Q: What does B3LYP-D4/C-PCM give for the fourth transition state in the aqueous cleavage of the Ge-O bond of Ge(OH)F₂-OGe(OH)₃ (a cluster model of GeO₂) by HF₂⁻ (3 further explicit waters, etchant at 1 mol/L, associative path; at this point: Ge-F forms and H transfer)?
A: The Ge-O distance (bond to the leaving group) is 1.804 Å, the magnitude of the imaginary frequency is 109 cm-1, the Ge-F distance (forming bond) is 2.622 Å and the angle between the forming bond and the bond to the leaving group is 76 degrees.

Task: estimate the B3LYP-D4/C-PCM result for the second transition state in the aqueous cleavage of the Ge-O bond of Ge(GeH3)(OH)2-OGeH3 (a cluster model of germanium's native oxide) by H2O2 (keeping its O-O bond) (3 further explicit waters, etchant at 1 mol/L, associative path; at this point: H transfer).
Answer: Ge-O distance (bond to the leaving group) 1.873 Å and magnitude of the imaginary frequency 568 cm-1

Q: What does B3LYP-D4/C-PCM give for the first transition state (TS1) along the pathway by which HCl breaks the Ge–O bond of Ge(SiH₃)₃-OH (a cluster representing SiGe) in water (3 further explicit waters, etchant at 1 mol/L, its parts already together, associative path; at this point: Ge-Cl forms)?
A: The Ge-O distance (bond to the leaving group) is 2.006 Å, the magnitude of the imaginary frequency is 34 cm-1, the Ge-Cl distance (forming bond) is 3.145 Å and the angle between the forming bond and the bond to the leaving group is 147 degrees.

Task: estimate the ωB97X-D3(BJ) result for the transition state of the gas-phase ligand exchange Rh(C2H4)2(acac) + GeH4 → RhH(C2H4)2 + GeH3OC(CH3)(CHC(CH3)(O)) (singlet path, step 1 of 2; acac: acetylacetonate).
Answer: Ge-O distance (bond that the reaction forms) 3.03 Å and Ge-O Mayer bond order (bond that the reaction forms) 0.00

Q: What does B3LYP-D4/C-PCM give for the second transition state in the aqueous cleavage of the Ge-O bond of Ge(OGeH3)2(OH)-OGeH3 (a cluster model of GeO2) by water (3 further explicit waters, in pure water, associative path; at this point: Ge-O breaks)?
A: The Ge-O distance (bond to the leaving group) is 2.440 Å and the magnitude of the imaginary frequency is 86 cm-1.

Q: What does B3LYP-D4/C-PCM give for the first intermediate in the aqueous cleavage of the Ge-O bond of Ge(OH)3-OSiH3 (a cluster model of SiGe's oxide) by water (6 further explicit waters, in pure water, associative path; at this point: adduct)?
A: The Ge-O distance (bond to the leaving group) is 1.823 Å.

Q: What does B3LYP-D4/C-PCM give for the first transition state in the aqueous cleavage of the Ge-O bond of Ge(OH)3-OGe(OH)3 (a cluster model of GeO2) by H3PO4 (1 further explicit water, etchant at 1 mol/L, associative path; at this point: Ge-O forms and H transfer)?
A: The Ge-O distance (bond to the leaving group) is 1.811 Å, the magnitude of the imaginary frequency is 266 cm-1, the Ge-O distance (forming bond) is 2.134 Å and the angle between the forming bond and the bond to the leaving group is 85 degrees.

Task: estimate the B3LYP-D4/C-PCM result for the second intermediate in the aqueous cleavage of the Ge-O bond of Ge(OH)F2-OSiH3 (a cluster model of SiGe's oxide) by H3PO4 (3 further explicit waters, etchant at 1 mol/L, associative path; at this point: adduct).
Answer: Ge-O distance (bond to the leaving group) 1.870 Å

Task: estimate the B3LYP-D4/C-PCM result for the second intermediate in the aqueous cleavage of the Ge-O bond of Ge(GeH3)(OH)2-OGeH3 (a cluster model of germanium's native oxide) by HF (3 further explicit waters, etchant at 1 mol/L, associative path; at this point: adduct).
Answer: Ge-O distance (bond to the leaving group) 1.831 Å, Ge-F distance (new bond) 1.974 Å and angle between the new bond and the bond to the leaving group 87 degrees